First-principles data

[PBE] Hf2ZrSi3N8 [P1, triclinic] (remark: doubtful): electron effective mass m* = 1.05 m_e
[PBE] Ge3C [P63mc, hexagonal], (11-20) slab, 3.7 Å thick: surface energy per unit area = 0.3 J m-2
[PBEsol] strontium palladium bismuth phosphide (SrPd2BiP) [I4mm, tetragonal] (remark: without LO-TO splitting): highest Γ-point phonon frequency = 258 cm^-1
[MACE-MPA-0+D3(BJ) (machine-learned potential)] Sn3SiC4 [P-43m]: mean atomic volume = 14 Å^3/atom
[PET-OMat-S (machine-learned potential)] indium gallium arsenide (In5GaAs6) [Cm, monoclinic], (010) slab, 13.0 Å thick: surface energy per unit area = 0.5 J m-2
[WC] zinc-blende SiGe [F-43m], (110) surface, 9.8 Å film, hydrogen-capped: EA = 3.3 eV
[PBEsol] ordered Sc0.6Ga0.4N [I4/mmm, tetragonal], (110) slab, 6.6 Å thick: VBM depth below vacuum = 4.0 eV
[revPBE+D3(BJ)] hcp Au [P63/mmc, hexagonal], (0001) slab, 17.1 Å thick: density of states within about 0.2 eV of the Fermi energy = 0.317 states/eV per atom
[PBE+D3(BJ)] NaBiAsBr [R3m, rhombohedral], freestanding sheet, thickness of 3 layers: energy of cleavage = 1.4 J m-2
[r2SCAN] ordered Si2.5Ge0.5C2 [Cm, monoclinic], substitutional N impurity at the C site (NC) (site 3 of 4), on 1 of 12 sublattice sites: density of states within about 0.4 eV of the Fermi energy = 0.128 states/eV per atom
[PBE] PdSn [Pnma], (010) surface, 6.0 Å film: surface energy per unit area = 1.0 J m-2
[PET-OMAD-S (machine-learned potential)] ordered Ta1.5Nb0.5VN3 [P3, trigonal]: mean atomic volume = 11 Å^3/atom